{"compound": "Ag4NBr", "space_group": "P-43m, no. 215", "method": "PET-OMat-S (machine-learned potential)", "formation energy [eV per atom]": 0.47}
{"compound": "NiCu", "space_group": "P4/mmm, no. 123", "method": "WC", "formation energy [eV per atom]": 0.02}